Calculated properties

| Formula | System | Method | Remark | Ionization potential [eV] |
|---|---|---|---|---|
| AlGa5Se6 | sheet, -1.5% biaxial strain in its plane | DFT-PBE | doubtful | 5.84 |